Simulation summary

When AlMe2(OiPr) adsorbed on bare Si(100), with buckled dimers (p(2×2)) (coverage 0.85 per nm², reacted: split into AlC4H10O (on Si) and CH3 (on Si), 1 Al-C bond opened) is calculated with HSE06-D3//r2SCAN+rVV10 (remark: the same calculation in r2SCAN+rVV10 missed its lab check; counts from the monomer, though the vapour can be largely dimers; other products may be lower), the reactive adsorption energy from the gas (negative if exothermic) is -3.70 eV.

When adsorbed COS on TMS-capped α-cristobalite SiO₂(101), 2.4 O-TMS/nm² and 2.4 OH/nm² (coverage 0.61 per nm², reacted: C2H3SO (with CH3 from the surface, on Si)) is calculated with HSE06-D3//r2SCAN+rVV10 (remark: not checked against measurements; one of several forms of this termination; other products may be lower), the reactive adsorption energy from the gas (negative if exothermic) is -0.93 eV.

When acetylacetone (enol) adsorbed on Si0.5Ge0.5(100), with OH on each dimer's Si and H on its Ge, on alternate sides of the row (coverage 0.82 per nm², reacted: 1 of its O on 1 Si, 1 of its C on 1 Ge, inserted into a surface bond, and in the surface 1 Ge-Si bond opened) is calculated with HSE06-D3//r2SCAN+rVV10 (remark: not checked against measurements; one random arrangement of the alloy; other products may be lower), the reactive adsorption energy from the gas (negative if exothermic) is -1.03 eV.

When bare m-HfO₂(1̄11) with adsorbed HF (coverage 0.76 per nm², reacted: split into F (on Hf) and H (on O), 1 F-H bond opened) is calculated with r2SCAN+rVV10 (remark: not checked against measurements), the reactive adsorption energy from the gas (negative if exothermic) is -2.23 eV.